{"formula": "copper (Cu)", "xc": "DFT (PBE)", "density of electronic states g(E) within roughly 0.2 eV on either side of the Fermi level [states/eV per atom]": 0.304, "average Fermi velocity [10⁵ m/s]": 10.91}
{"formula": "AuCd-type MoIr", "xc": "DFT (PBE)", "density of electronic states g(E) within roughly 0.2 eV on either side of the Fermi level [states/eV per atom]": 0.697, "average Fermi velocity [10⁵ m/s]": 5.560}